Simulation summary

| Formula | Space group | Method | Bulk modulus B [GPa] |
|---|---|---|---|
| SrMgCu2Si2 | P-3m1 | DFT-PBEsol | 77 |